tetragonal BaMoS4 in No. 88; vdW-DF3-opt2; ΔH_f: -1.06 eV/atom
Mn4AlSi3N8 in P-4; r²SCAN; ΔH_f: -1.01 eV/atom